[r2SCAN meta-GGA] U2BiN2 [I4/mmm, tetragonal]: net magnetic moment μ = 0.61 μB/atom
[r2SCAN meta-GGA] Lu2B3C5 [Amm2]: density ρ = 7.71 g/cm3, formation energy with respect to competing phases = 199 meV/atom, cohesive energy (E_coh) = 6.78 eV/atom, total density of states (TDOS) at E_F = 0.17 per eV per atom
[vdW-DF3-opt2] Sn2AuK3O3 [P-3m1, trigonal]: formation energy from the elements = -1.30 eV/atom
[r2SCAN meta-GGA] Sc2O2Se [P63/mmc, hexagonal]: density ρ = 4.66 g/cm3, formation energy with respect to competing phases = 0 meV/atom, cohesive energy (E_coh) = 6.48 eV/atom
[DD-r2SCANH with spin-orbit coupling] PbSr3Te4 [Pm-3m, cubic]: bandgap difference (lowest direct − fundamental, DD-r2SCANH) = 0.02 eV
[r2SCAN+rVV10] SiCl2F2 [Fdd2, orthorhombic]: density ρ = 2.04 g/cm3, formation energy with respect to competing phases = 19 meV/atom, cohesive energy (E_coh) = 4.27 eV/atom
[r2SCAN meta-GGA] BaZrN2 [P4/nmm]: density ρ = 5.83 g/cm3, formation energy with respect to competing phases = -136 meV/atom, cohesive energy (E_coh) = 5.86 eV/atom
[r2SCAN meta-GGA] CoNiKSe3 [C2221, orthorhombic]: max. atomic moment = 2.06 Bohr magnetons, saturation magnetic polarisation J_s = 0.00 T, absolute DOS spin polarization at E_F = 0.0 %, energy advantage of parallel spin alignment over the best alternative arrangement = -22.3 meV per magnetic atom